Computed values

Crystal  Symmetry  System  experiment  Functional  Calculated largest eigenvalue gap in the neighborhood of the Fermi level [eV]  Calculated E$_{LUMO}$ − E$_{HOMO}$ [eV]
θ-Al$_{2}$O$_{3}$  C2/m  neutral O vacancy (site 3 of 3), 30-site supercell  undoped Al2O3 (θ, C2/m): band gap = 7.4 eV  PBE0@PBE  5.328  5.328